SiC in P63mc, Cl migration by the interstitial mechanism, 4H, charge +1
functional: DFT-r2SCAN
migration barrier (within the (0 0 1) plane): 1.97 eV
upper bound on the migration barrier (in all three dimensions): 2.34 eV

Al2O3 in R-3c, diffusion of the Mg_Al-V_Al complex, corundum, net charge -4
functional: DFT-r2SCAN
remark: 1 of the search's elastic bands or relaxations gave no result, which could hide a lower path; The guest and the vacancy have formal charges of one sign, so they may repel, and be kept together only by the definition
migration barrier (within the (0 0 1) plane): 2.53 eV
top of the highest hop in which the guest moves: 2.45 eV
upper bound on the migration barrier (in all three dimensions): 2.59 eV

HfO2 in Pca21, H interstitial migration, polar orthorhombic, singly negative
functional: DFT-HSE06
migration barrier (along [1 0 0]): 0.82 eV